Simulation summary

| Compound | System | Theory | Remark | Mean energy of the second-lowest Zr d level in the conduction band (above the valence band edge) [eV] | Bottom of the second-lowest Zr d level in the conduction band (above the valence band edge) [eV] | Top of the second-lowest Zr d level in the conduction band (above the valence band edge) [eV] | Filling of the second-lowest Zr d level in the conduction band [%] | Share on Zr of the second-lowest Zr d level in the conduction band [%] |
|---|---|---|---|---|---|---|---|---|
| InGaZnO4:Zr (R3m, 25% substitution on the Zn site, [Zr] = 3.1×10²¹ cm⁻³) | crystalline, separate Ga and Zn layers, periodic dopants (q = 0), undoped r2SCAN cell, w/o SOC | LAK on r2SCAN geometries | not checked against measurements; the valence band edge is ill-defined | 4.94 | 4.74 | 5.23 | 0.0 | 68 |
| SnO2 (P42/mnm) doped on the Sn site at an atomic ratio Zr/(Zr + Sn) = 2.08% (5.7×10²⁰ cm⁻³) | periodic neutral impurities, r2SCAN lattice of the undoped host, spin-orbit coupling neglected | LAK on r2SCAN geometries | not checked against measurements | 5.62 | 5.31 | 5.81 | 0.0 | 56 |